B2 HoAu / r²SCAN / mean Bader charge on holmium atoms: 1.64 e / mean Bader charge on gold atoms: -1.64 e